{"formula": "pristine Rh(111)", "case": "surface Rh atom (bonded to 9 Rh, and to Cl of the adsorbate; 0.1 Å above the adsorbate-free surface's top heavy atom; one of 6 alike) beside reacted Cl2 (split into 2 × Cl (on Rh)), coverage = 1.01/nm2", "xc": "RPBE ΔSCF on r²SCAN+rVV10 geometries", "remark": "other products may be lower", "core-level Rh 3d5/2 binding energy (from the Fermi level, calibrated to one measured line) [eV]": 306.87, "core-level Rh 3d5/2 binding-energy shift (relative to the substrate's own line) [eV]": -0.35}